| crystal | system | functional | remark | result |
|---|---|---|---|---|
| the gas-phase ligand exchange MoO2(acac)2 + SiH2I2 → MoO2(acac)I + SiH2IOC(CH3)(CHC(CH3)(O)) | acac: acetylacetonate | transition-state theory with Eckart tunneling on ωB97M-V//ωB97X-D3(BJ) | not checked against measurements; a far lower saddle may exist | log10 of the fraction of collisions leading to reaction at 100 °C (high-pressure limit) -11.3; log10 of the fraction of collisions leading to reaction at 200 °C (high-pressure limit) -10.5; log10 of the fraction of collisions leading to reaction at 300 °C (high-pressure limit) -9.9; log10 of the fraction of collisions leading to reaction at 400 °C (high-pressure limit) -9.5 |
| vapor-phase conversion of MoI4 to Mo(CH3N(CH3)NH)I3 by protonolysis with (CH3)2NNH2 (byproduct HI) | - | transition-state theory with Eckart tunneling on ωB97M-V//ωB97X-D3(BJ) | this method missed its lab check on rates; overstated, as the saddle lies below the reactants | log10 of the fraction of collisions leading to reaction at 100 °C (high-pressure limit) -6.0; log10 of the fraction of collisions leading to reaction at 200 °C (high-pressure limit) -6.0; log10 of the fraction of collisions leading to reaction at 300 °C (high-pressure limit) -6.0; log10 of the fraction of collisions leading to reaction at 400 °C (high-pressure limit) -6.0 |
| gas-phase proton-transfer reaction Mo(CH2CHCH2)4 + HCOOH → Mo(CH2CHCH2)3(HCOO) + CH3CHCH2 | - | transition-state theory with Eckart tunneling on ωB97M-V//ωB97X-D3(BJ) | this method missed its lab check on rates; part of the path wasn't followed, so the barrier may be higher | log10 of the fraction of collisions leading to reaction at 100 °C (high-pressure limit) -17.4; log10 of the fraction of collisions leading to reaction at 200 °C (high-pressure limit) -14.8; log10 of the fraction of collisions leading to reaction at 300 °C (high-pressure limit) -13.1; log10 of the fraction of collisions leading to reaction at 400 °C (high-pressure limit) -11.8 |
| gas-phase reaction MoH2Cp2 + Si(OH)(CH3)(OSiH3)2 → MoH(OSi(CH3)(OSiH3)2)Cp2 + H2 | second reactant: a molecular model of a silanol beside a methyl; surface modeled: a low-k organosilicate | transition-state theory with Eckart tunneling on ωB97M-V//ωB97X-D3(BJ) | not checked against measurements | log10 of the fraction of collisions leading to reaction at 100 °C (high-pressure limit) -29.8; log10 of the fraction of collisions leading to reaction at 200 °C (high-pressure limit) -25.0; log10 of the fraction of collisions leading to reaction at 300 °C (high-pressure limit) -21.8; log10 of the fraction of collisions leading to reaction at 400 °C (high-pressure limit) -19.6 |
| gas-phase protolysis of Si(CH3)3(N(CH3)2) by CH3CH2OH to Si(CH3)3(OCH2CH3) + HN(CH3)2 | - | transition-state theory with Eckart tunneling on ωB97M-V//ωB97X-D3(BJ) | this method missed its lab check on rates | log10 of the fraction of collisions leading to reaction at 100 °C (high-pressure limit) -17.1; log10 of the fraction of collisions leading to reaction at 200 °C (high-pressure limit) -14.9; log10 of the fraction of collisions leading to reaction at 300 °C (high-pressure limit) -13.4; log10 of the fraction of collisions leading to reaction at 400 °C (high-pressure limit) -12.4 |
| gas-phase ligand-exchange reaction RuOF4 + BCl3 → RuOClF3 + BCl2F | - | transition-state theory with Eckart tunneling on ωB97M-V//ωB97X-D3(BJ) | not checked against measurements; part of the path wasn't followed, so the barrier may be higher | log10 of the fraction of collisions leading to reaction at 100 °C (high-pressure limit) -7.8; log10 of the fraction of collisions leading to reaction at 200 °C (high-pressure limit) -7.2; log10 of the fraction of collisions leading to reaction at 300 °C (high-pressure limit) -6.8; log10 of the fraction of collisions leading to reaction at 400 °C (high-pressure limit) -6.5 |
| the gas-phase ligand exchange SiH2(CH3)(N(CH3)2) + BH3 → SiH3N(CH3)2 + BH2CH3 | - | transition-state theory with Eckart tunneling on ωB97M-V//ωB97X-D3(BJ) | not checked against measurements | log10 of the fraction of collisions leading to reaction at 100 °C (high-pressure limit) -9.3; log10 of the fraction of collisions leading to reaction at 200 °C (high-pressure limit) -8.5; log10 of the fraction of collisions leading to reaction at 300 °C (high-pressure limit) -7.9; log10 of the fraction of collisions leading to reaction at 400 °C (high-pressure limit) -7.5 |
| vapor-phase conversion of In(CH3)3 to In(N(CH3)2)(CH3)2 by protonolysis with HN(CH3)2 (byproduct CH4) | - | transition-state theory with Eckart tunneling on ωB97M-V//ωB97X-D3(BJ) | this method missed its lab check on rates | log10 of the fraction of collisions leading to reaction at 100 °C (high-pressure limit) -13.9; log10 of the fraction of collisions leading to reaction at 200 °C (high-pressure limit) -12.4; log10 of the fraction of collisions leading to reaction at 300 °C (high-pressure limit) -11.3; log10 of the fraction of collisions leading to reaction at 400 °C (high-pressure limit) -10.4 |
| oxidative addition of SiH2Cl2 to Rh(acac)(cod) in the gas phase, giving Rh(SiH2Cl)(acac)(cod)Cl | acac: acetylacetonate, cod: 1,5-cyclooctadiene | transition-state theory with Eckart tunneling on ωB97M-V//ωB97X-D3(BJ) | this method missed its lab check on rates; a lower saddle may exist; may be far slower at low pressure | log10 of the fraction of collisions leading to reaction at 100 °C (high-pressure limit) -15.2; log10 of the fraction of collisions leading to reaction at 200 °C (high-pressure limit) -13.3; log10 of the fraction of collisions leading to reaction at 300 °C (high-pressure limit) -12.1; log10 of the fraction of collisions leading to reaction at 400 °C (high-pressure limit) -11.2 |
| the gas-phase abstraction Cu(iPr-amd) + NH2 → Cu(CH3CH(CH3)NC(CH2)NCH(CH3)CH3) + NH3 | iPr-amd: N,N'-diisopropylacetamidinate | transition-state theory with Eckart tunneling on ωB97M-V//ωB97X-D3(BJ) | not checked against measurements; overstated, as the saddle lies below the reactants; the pair may be trapped as a complex | log10 of the fraction of collisions leading to reaction at 100 °C (high-pressure limit) -5.7; log10 of the fraction of collisions leading to reaction at 200 °C (high-pressure limit) -5.7; log10 of the fraction of collisions leading to reaction at 300 °C (high-pressure limit) -5.7; log10 of the fraction of collisions leading to reaction at 400 °C (high-pressure limit) -5.6 |
| gas-phase abstraction Rh(MeCp)(chd) + F → Rh(cyclo[C(CH2)CHCHCHCH])(chd) + HF | chd: 1,3-cyclohexadiene | transition-state theory with Eckart tunneling on ωB97M-V//ωB97X-D3(BJ) | not checked against measurements; in ωB97M-V at 300 °C it's limited by collisions, so only an upper bound; overstated, as the saddle lies below the reactants | log10 of the fraction of collisions leading to reaction at 100 °C (high-pressure limit) 0.0; log10 of the fraction of collisions leading to reaction at 200 °C (high-pressure limit) 0.0; log10 of the fraction of collisions leading to reaction at 300 °C (high-pressure limit) 0.0; log10 of the fraction of collisions leading to reaction at 400 °C (high-pressure limit) 0.0 |
| vapor-phase SiCl2 insertion into a bond of Pt(CH3)2(CO)2 producing Pt(SiCl2CH3)(CH3)(CO)2 | - | transition-state theory with Eckart tunneling on ωB97M-V//ωB97X-D3(BJ) | this method missed its lab check on rates; overstated, as the saddle lies below the reactants; may be far slower at low pressure | log10 of the fraction of collisions leading to reaction at 100 °C (high-pressure limit) -5.8; log10 of the fraction of collisions leading to reaction at 200 °C (high-pressure limit) -5.9; log10 of the fraction of collisions leading to reaction at 300 °C (high-pressure limit) -5.9; log10 of the fraction of collisions leading to reaction at 400 °C (high-pressure limit) -5.9 |
| gas-phase reaction of CuI with H2O giving the oxidative-addition product CuH(OH)I | - | transition-state theory with Eckart tunneling on ωB97M-V//ωB97X-D3(BJ) | this method missed its lab check on rates; part of the path wasn't followed, so the barrier may be higher; needs a change of spin, so may be far slower; may be far slower at low pressure; a path in another spin may be far faster | log10 of the per-collision reaction probability at 100 °C for the triplet pathway in the high-pressure limit -44.6; log10 of the per-collision reaction probability at 200 °C for the triplet pathway in the high-pressure limit -35.8; log10 of the per-collision reaction probability at 300 °C for the triplet pathway in the high-pressure limit -29.9; log10 of the per-collision reaction probability at 400 °C for the triplet pathway in the high-pressure limit -25.8 |
| gas-phase reaction of Pt(CH3)2(CO) with HBr giving the oxidative-addition product PtH(CH3)2Br(CO) | - | transition-state theory with Eckart tunneling on ωB97M-V//ωB97X-D3(BJ) | this method missed its lab check on rates; part of the path wasn't followed, so the barrier may be higher; overstated, as the saddle lies below the reactants; may be far slower at low pressure | log10 of the fraction of collisions leading to reaction at 100 °C (high-pressure limit) -0.4; log10 of the fraction of collisions leading to reaction at 200 °C (high-pressure limit) -1.0; log10 of the fraction of collisions leading to reaction at 300 °C (high-pressure limit) -1.5; log10 of the fraction of collisions leading to reaction at 400 °C (high-pressure limit) -1.8 |
| gas-phase silylation reaction Nb(CH3)3Cl2 + Si2H6 → Nb(SiH3)(CH3)2Cl2 + SiH3CH3 | - | transition-state theory with Eckart tunneling on ωB97M-V//ωB97X-D3(BJ) | not checked against measurements | log10 of the fraction of collisions leading to reaction at 100 °C (high-pressure limit) -25.7; log10 of the fraction of collisions leading to reaction at 200 °C (high-pressure limit) -21.7; log10 of the fraction of collisions leading to reaction at 300 °C (high-pressure limit) -19.1; log10 of the fraction of collisions leading to reaction at 400 °C (high-pressure limit) -17.3 |
| Rh(Me-amd)(CO)2 + O → Rh(CH3NC(CH3)NCH2)(CO)2 + OH in the gas phase | Me-amd: N,N'-dimethylacetamidinate | transition-state theory with Eckart tunneling on ωB97M-V//ωB97X-D3(BJ) | not checked against measurements; in ωB97M-V at 300 °C it's limited by collisions, so only an upper bound; overstated, as the saddle lies below the reactants; the pair may be trapped as a complex | log10 of the fraction of collisions leading to reaction at 100 °C (high-pressure limit) 0.0; log10 of the fraction of collisions leading to reaction at 200 °C (high-pressure limit) -0.1; log10 of the fraction of collisions leading to reaction at 300 °C (high-pressure limit) -0.2; log10 of the fraction of collisions leading to reaction at 400 °C (high-pressure limit) -0.5 |
| gas-phase proton-transfer reaction SnClF3 + HF → SnF4 + HCl | - | transition-state theory with Eckart tunneling on ωB97M-V//ωB97X-D3(BJ) | this method missed its lab check on rates | log10 of the fraction of collisions leading to reaction at 100 °C (high-pressure limit) -11.0; log10 of the fraction of collisions leading to reaction at 200 °C (high-pressure limit) -9.5; log10 of the fraction of collisions leading to reaction at 300 °C (high-pressure limit) -8.6; log10 of the fraction of collisions leading to reaction at 400 °C (high-pressure limit) -7.9 |
| gas-phase abstraction pathway from B(CH3)3 + Br to B(CH2)(CH3)2 + HBr | - | transition-state theory with Eckart tunneling on ωB97M-V//ωB97X-D3(BJ) | - | log10 of the fraction of collisions leading to reaction at 100 °C (high-pressure limit) -7.7; log10 of the fraction of collisions leading to reaction at 200 °C (high-pressure limit) -6.5; log10 of the fraction of collisions leading to reaction at 300 °C (high-pressure limit) -5.7; log10 of the fraction of collisions leading to reaction at 400 °C (high-pressure limit) -5.1 |
| gas-phase abstraction Ru(chd)(CO)3 + O → Ru(cyclo[CH2CHCHCHCHCH])(CO)3 + OH | chd: 1,3-cyclohexadiene | transition-state theory with Eckart tunneling on ωB97M-V//ωB97X-D3(BJ) | not checked against measurements; in ωB97M-V at 300 °C it's limited by collisions, so only an upper bound; a far lower saddle may exist; overstated, as the saddle lies below the reactants; the pair may be trapped as a complex; a second search found a slower path, over a saddle | log10 of the fraction of collisions leading to reaction at 100 °C (high-pressure limit) 0.0; log10 of the fraction of collisions leading to reaction at 200 °C (high-pressure limit) 0.0; log10 of the fraction of collisions leading to reaction at 300 °C (high-pressure limit) 0.0; log10 of the fraction of collisions leading to reaction at 400 °C (high-pressure limit) 0.0 |
| gas-phase abstraction Rh(cod)Cp + F → Rh(cyclo[CH2CH2CHCHCH2CHCHCH])Cp + HF | cod: 1,5-cyclooctadiene | transition-state theory with Eckart tunneling on ωB97M-V//ωB97X-D3(BJ) | not checked against measurements; in ωB97M-V at 300 °C it's limited by collisions, so only an upper bound; overstated, as the saddle lies below the reactants | log10 of the fraction of collisions leading to reaction at 100 °C (high-pressure limit) 0.0; log10 of the fraction of collisions leading to reaction at 200 °C (high-pressure limit) 0.0; log10 of the fraction of collisions leading to reaction at 300 °C (high-pressure limit) 0.0; log10 of the fraction of collisions leading to reaction at 400 °C (high-pressure limit) 0.0 |
| the gas-phase protolysis Ga(CH3)2(NH2) + NH3 → Ga(CH3)(NH2)2 + CH4 | - | transition-state theory with Eckart tunneling on ωB97M-V//ωB97X-D3(BJ) | this method missed its lab check on rates | log10 of the fraction of collisions leading to reaction at 100 °C (high-pressure limit) -16.6; log10 of the fraction of collisions leading to reaction at 200 °C (high-pressure limit) -14.1; log10 of the fraction of collisions leading to reaction at 300 °C (high-pressure limit) -12.4; log10 of the fraction of collisions leading to reaction at 400 °C (high-pressure limit) -11.1 |
| the gas-phase protolysis Ni(dmap)2 + CH3OH → Ni(CH3O)(dmap) + Hdmap | Hdmap: 1-dimethylamino-2-propanol, dmap: 1-dimethylamino-2-propoxide | transition-state theory with Eckart tunneling on ωB97M-V//ωB97X-D3(BJ) (ωB97X-V for some structures) | this method missed its lab check on rates; in ωB97M-V at 300 °C it's limited by the products' separation, so only an upper bound; needs a change of spin, so may be far slower; another path, which needs no crossing of spins, may set the rate; overstated, as the saddle lies below the reactants | log10 of the per-collision reaction probability at 100 °C for the triplet pathway in the high-pressure limit -8.7; log10 of the per-collision reaction probability at 200 °C for the triplet pathway in the high-pressure limit -6.1; log10 of the per-collision reaction probability at 300 °C for the triplet pathway in the high-pressure limit -4.5; log10 of the per-collision reaction probability at 400 °C for the triplet pathway in the high-pressure limit -3.3 |
| the gas-phase ligand exchange Ta(CH3)3Cl2 + GeH4 → TaH(CH3)3Cl + GeH3Cl | - | transition-state theory with Eckart tunneling on ωB97M-V//ωB97X-D3(BJ) | not checked against measurements | log10 of the fraction of collisions leading to reaction at 100 °C (high-pressure limit) -22.9; log10 of the fraction of collisions leading to reaction at 200 °C (high-pressure limit) -18.9; log10 of the fraction of collisions leading to reaction at 300 °C (high-pressure limit) -16.3; log10 of the fraction of collisions leading to reaction at 400 °C (high-pressure limit) -14.4 |
| the gas-phase oxidative addition Ru(CH3)Cp(CO) + CH3CH2I → Ru(C2H5)(CH3)CpI(CO) | - | transition-state theory with Eckart tunneling on ωB97M-V//ωB97X-D3(BJ) | this method missed its lab check on rates; may be far slower at low pressure; backside and radical paths weren't searched | log10 of the fraction of collisions leading to reaction at 100 °C (high-pressure limit) -13.4; log10 of the fraction of collisions leading to reaction at 200 °C (high-pressure limit) -12.0; log10 of the fraction of collisions leading to reaction at 300 °C (high-pressure limit) -11.0; log10 of the fraction of collisions leading to reaction at 400 °C (high-pressure limit) -10.3 |